Sc3C2 (space group C2/m), (10-1) surface by DFT-r2SCAN => surface energy σ 1.25 J/m2
Ag2ZnSnS4 (space group I-4), (101) surface by DFT-r2SCAN => surface energy σ 0.40 J/m2
lanthanum iron antimonide (La3Fe2Sb6) (space group No. 11), (021)-oriented surface by DFT-r2SCAN => surface energy σ 0.73 J/m2
SrNdAlGeO6 (112) (space group No. 84) by DFT-r2SCAN => surface energy σ 1.77 J/m2